DFT results

## MgSiO3 [R32]
r2SCAN results
formation energy per atom: -2.9 eV per atom
experiment: MgSiO3 (I): formation enthalpy -3.2107 eV/atom (298.15 K, HF solution calorimetry)

## Ba8Ta9O27 [P4/mmm]
r2SCAN results
bulk modulus K: 199 GPa

## Y2Pt3Si [P21/c]
r2SCAN results
total magnetic moment per atom: 0.0 μ_B/atom

## Hf2GeN4 [Pnma]
r2SCAN results
formation energy per atom: -1.3 eV per atom

## HfO2 [Pca21]
r2SCAN results
ρ_calc: 10.47 g/cc
energy relative to the most stable decomposition products: 20 meV atom⁻¹
cohesive energy per atom: 7.80 eV per atom
experiment: HfO2 (monoclinic, P21/c): cohesive energy 7.81 eV per atom (atomization enthalpy at 298 K, thermochemical cycle); HfO2 (phase not stated): density 10.108 g/cm³ (X-ray diffraction)

## Cr2Mg2S5 [C2/m]
r2SCAN+rVV10 results
formation energy per atom: -1.3 eV per atom

## ScAl3C3 [Pbca]
HSE06, on r2SCAN's cells results
HSE06 band gap volume deformation potential: 0.85 eV
HSE06 gap pressure coefficient ∂E_g/∂p: -4.8 meV per GPa

## Sr4Sb2Te [I-42d]
r2SCAN+rVV10 results
total magnetic moment per atom: 0.0 μ_B/atom

## Y2CuFeO5 [Pmn21]
HSE06 results
cell volume per atom: 14 Å3/atom

## CoBi2Te5 [P1]
r2SCAN+rVV10 results
formation energy per atom: -0.2 eV per atom

## K3AsS4 [Pnma], start: r²SCAN
derived from DFT (r2SCAN) results
r2SCAN mean-field band gap underlying one-shot GW: 2.58 eV

## ZnCu2V [P4/m]
r2SCAN results
formation energy per atom: 0.0 eV per atom